First-principles data

a-HfO$_2$ slab with 6.7 surface OH per nm², reaction [C4H9S]* + Y(MeCp)3 → MeCp* + [C4H9S]Y(MeCp)2 (Y(MeCp)3 = tris(methylcyclopentadienyl)yttrium) at a full inhibitor layer of butanethiol (bound by BuSH + OH* → C4H9S* + H2O; 3.3 per nm²), 10 Pa gas pressure, 1.19 nm² cell | transition-state theory on optB88-vdW//r2SCAN+rVV10 (remark: not checked against measurements; from a constrained structure, not a true saddle; one patch of a glass that a learned potential made; with estimated vibrations) | log10 of the reaction probability per collision (250 °C): -10.2
methylated amorphous SiO2 (a model of SiOCH), with 2.8 Si-CH3 and 1.4 OH per nm², carrying the product of O-H* + Mo(NMe2)4 → O-Mo(NMe2)3* + HNMe2, reaction Mo(NMe2)3* + H2 → MoH(NMe2)2* + HNMe2, 10 Pa gas pressure, 1.45 nm² cell | transition-state theory on r2SCAN+rVV10 (remark: not checked against measurements; one patch of a glass that a learned potential made; the reference surface isn't in its lowest form; the reference surface relaxed to a lower form; the slab may have a lower form) | log10 of the reaction probability per collision (250 °C): -12.5
clean Cu(111) surface, reaction [C6H5FN]* + HfCl4 → Cl* + [C6H5FN]HfCl3 at a full inhibitor layer of FC6H4NH2 (bound by FC6H4NH2 → C6H5NF* + ½ H2; 5.4 per nm²), 10 Pa gas pressure, 1.48 nm² cell | transition-state theory on optB88-vdW//r2SCAN+rVV10 (remark: not checked against measurements; a surface atom is drawn up, over an unknown barrier; no saddle was found; the products lie above the transition state; with estimated vibrations) | log10 of the reaction probability per collision (250 °C): -15.9
uncovered cubic TaN(100) in a distorted form, reaction C4H12NSi* + NH3 → C4H14N2Si + H* at a full inhibitor layer of bis(dimethylamino)dimethylsilane (bound by SiMe2(NMe2)2 → SiC4H12N* + C2H6N*; 1.3 per nm²), 10 Pa gas pressure, 1.54 nm² cell | transition-state theory on rev-vdW-DF2//r2SCAN+rVV10 (remark: r2SCAN+rVV10 missed its lab check on layers' densities and losses; from a constrained structure, not a true saddle; its electronic state is in doubt; the ideal slab's distortion is peculiar to this cell; with estimated vibrations) | log10 of the reaction probability per collision (250 °C): -18.7
clean Mo(110) surface, reaction MoCl5 → MoCl4* + Cl* at a full inhibitor layer of iodoethane (bound by EtI → C2H5* + I*; 2.6 per nm²), less one molecule per cell,, 10 Pa gas pressure, 1.54 nm² cell | transition-state theory on rev-vdW-DF2//r2SCAN+rVV10 (remark: not checked against measurements; an upper limit; the inhibitors move aside, over an unknown barrier; with estimated vibrations) | log10 of the reaction probability per collision (400 °C): 0.0
model native oxide of Mo: a-MoO$_3$, 4.1 OH nm⁻², reaction Ru(tmm)(CO)3 → Ru(tmm)(CO)2* + CO (Ru(tmm)(CO)3 = tricarbonyl(trimethylenemethane)ruthenium) at a full inhibitor layer of acetic acid (bound by AcOH + OH* → C2H3O2* + H2O; 4.1 per nm²), 10 Pa gas pressure, 1.46 nm² cell | transition-state theory on rev-vdW-DF2//r2SCAN+rVV10 (remark: not checked against measurements; from a constrained structure, not a true saddle; one patch of a glass that a learned potential made; the reference layer relaxed to a lower form; with estimated vibrations) | log10 of the reaction probability per collision (250 °C): -16.4
clean Ru(0001) surface, reaction [C6H15O3Si]* + Ru(PhEt)(Et-chd) → [C6H15O3Si]Ru(PhEt)* + Et-chd (Ru(PhEt)(Et-chd) = (1-ethyl-1,4-cyclohexadiene)(ethylbenzene)ruthenium) at a full inhibitor layer of trimethoxy(propyl)silane (bound by Si(nPr)(OMe)3 → SiC6H15O3* + ½ H2; 1.9 per nm²), 10 Pa gas pressure, 1.57 nm² cell | transition-state theory on rev-vdW-DF2//r2SCAN+rVV10 (remark: not checked against measurements; from a constrained structure, not a true saddle; the products lie above the transition state; with estimated vibrations) | log10 of the reaction probability per collision (250 °C): -22.1
pristine (100) surface of TiN, reaction RuO4 → RuO3* + O* at a full inhibitor layer of (dimethylamino)dimethyl(octyl)silane (bound by SiMe2(nOct)(NMe2) → SiC12H28N* + ½ H2; 1.1 per nm²), less one molecule per cell,, 10 Pa gas pressure, 1.78 nm² cell | transition-state theory on optB88-vdW//r2SCAN+rVV10 (remark: not checked against measurements; from a constrained structure, not a true saddle; its electronic state is in doubt; no saddle was found; with estimated vibrations) | log10 of the reaction probability per collision (250 °C): 0.0